Na2AuCoO4 (Cm)
functional: HSE12s
maximum spin magnetic moment on a single atom: 1.844 μB

BaMoAsO6 (P312)
functional: PBEsol+U+SOC
maximum spin magnetic moment on a single atom: 0.887 μB
largest absolute orbital contribution to an atom's magnetic moment: 0.005 μB

hexagonal Gd2O3 (P-3m1), -3.6% biaxial strain in the (10-10) plane
functional: GGA-PBEsol
maximum spin magnetic moment on a single atom: 6.838 μB
strain energy: 16.82 meV atom⁻¹
mean in-plane normal stress in the tension-positive convention: -5.516 GPa

SrIr2O6 (P-31m)
functional: HSE
maximum spin magnetic moment on a single atom: 0.001 μB

Cu2MnTiS2Se2 (Fmm2)
functional: r²SCAN
remark: not the ground state
maximum spin magnetic moment on a single atom: 4.294 μB

Mg2VO4 (C2/m)
functional: PBEsol+SOC
maximum spin magnetic moment on a single atom: 0.982 μB
largest absolute orbital contribution to an atom's magnetic moment: 0.047 μB

MgVI4 (P2/m)
functional: LDA
maximum spin magnetic moment on a single atom: 2.537 μB

CsRb3Ni2O4 (Amm2)
functional: Hartree-Fock
maximum spin magnetic moment on a single atom: 1.816 μB

LiRuCl6 (R-3)
functional: r²SCAN
remark: not the ground state
maximum spin magnetic moment on a single atom: 1.851 μB

AgScMnCl6 (P312)
functional: HSE
maximum spin magnetic moment on a single atom: 4.618 μB

Li3CrMo2O6 (C2/m)
functional: LAK
remark: not the ground state; doubtful
maximum spin magnetic moment on a single atom: 2.614 μB

CsAg2CeCl6 (R3), on the lattice of CsNa2CeCl6
functional: r²SCAN
maximum spin magnetic moment on a single atom: 0.996 μB

Fr2MoOI5 (I4mm), -3% uniaxial strain along [110]
functional: r²SCAN
remark: not the ground state
maximum spin magnetic moment on a single atom: 0.462 μB
strain energy: 1.132 meV atom⁻¹
applied uniaxial stress (σ > 0 for tension): -0.261 GPa

O3-CoO2
functional: HISS
maximum spin magnetic moment on a single atom: 1.106 μB

La3MoO6 (R-3)
functional: LAK
remark: not the ground state
maximum spin magnetic moment on a single atom: 2.516 μB

VPb2Br6 (C2/m), on the lattice of VPb2I6
functional: r²SCAN
maximum spin magnetic moment on a single atom: 2.676 μB

MgVO2 (C2/m), +2% uniaxial strain along [100]
functional: MGGAC
maximum spin magnetic moment on a single atom: 2.553 μB

NaIrF6 (R-3)
functional: BLYP+SOC
maximum spin magnetic moment on a single atom: 0.785 μB
largest absolute orbital contribution to an atom's magnetic moment: 0.316 μB

Sr2LaFe2RuO9 (P-3m1)
functional: HSE
maximum spin magnetic moment on a single atom: 4.132 μB

MnHfCl6 (R-3)
functional: r²SCAN
remark: doubtful: two programs disagree under PBEsol
maximum spin magnetic moment on a single atom: 4.567 μB

ZnCrF6 (R-3)
functional: PBEsol+SOC
maximum spin magnetic moment on a single atom: 1.898 μB
largest absolute orbital contribution to an atom's magnetic moment: 0.145 μB

BaNi (P63/mmc), on the lattice of BaPt
functional: r²SCAN+rVV10
maximum spin magnetic moment on a single atom: 0.000 μB

CrNiO3 (R-3)
functional: MS1
maximum spin magnetic moment on a single atom: 1.782 μB

La6IrO12 (R-3), +2.4% uniaxial strain along [0001]
functional: HSE
maximum spin magnetic moment on a single atom: 1.494 μB
strain energy: 4.007 meV atom⁻¹
applied uniaxial stress (σ > 0 for tension): 3.233 GPa